DFT results

crystal & space group & system & theory & formation energy [eV per atom] \\
\hline
distorted antiperovskite Ca$_{3}$AsN & - & - & r2SCAN & -1.30 \\
C2H6Ag2N12 & C2/c & - & r2SCAN+rVV10 & 0.13 \\
monoclinic Ca$_{4}$Fe$_{9}$O$_{17}$ & C2 & - & r2SCAN & -2.10 \\
Cd$_{0.244}$Ge$_{0.756}$Te & R3m & random alloy & r2SCAN+rVV10 & -0.12 \\